DFT results

triclinic GaSbSSe3 in P1 | PET-OMat-S+D3(BJ) (machine-learned potential) | B0: 21 GPa
tetragonal ZrAgGa2 in P4/mmm, P = 3 GPa | hybrid DFT (HSE06) | density of states within about 0.2 eV of the Fermi energy: 0.270 states/eV per atom | Fermi velocity averaged over the Fermi surface: 7.984 10⁵ m/s
monoclinic YInSi2O7 in C2 | PET-OMAD-S (machine-learned potential) | atomic volume: 12.5 Å³ per atom
monoclinic lutetium tantalate (LuTaO4) in P2/c, +0.8% [010] uniaxial strain | hybrid DFT (HSE06) (remark: without LO-TO splitting) | top zone-centre optical mode: 831 cm-1